TiAgAl2 (I-4m2), neutral Al vacancy (site 2 of 2), 36-atom cell, from the pure elements | HSE06 hybrid DFT (remark: doubtful: it includes the strain energy of another functional's geometry) | energy of formation: 1.77 eV
RuAgBi2O6 (R3), neutral F interstitial, 30-atom cell, from the pure elements | r2SCAN meta-GGA | energy of formation: -1.24 eV